amorphous InGaZnO4 with 6.9 OH per nm², surface Ga atom (bonded to 4 O, and to O of the adsorbate; 1.1 Å below the adsorbate-free surface's top heavy atom) beside the adsorbed product of the step O-WF5* + H2O → O-WF4(OH)* + HF (earlier: WF6 binds at O-H and loses F as HF), coverage 0.86 per nm² | HSE06 ΔSCF on r2SCAN+rVV10 geometries (remark: its lab check passed, but had no case like this; one small patch, and a learned potential made the glass; the surface is metastable, as it has a lower form; its calibration, in a metal, may not carry over; the product may have lower forms) | Ga 2p3/2 XPS binding energy referred to the vacuum level of the surface before adsorption and calibrated to a single measured peak: 1122.51 eV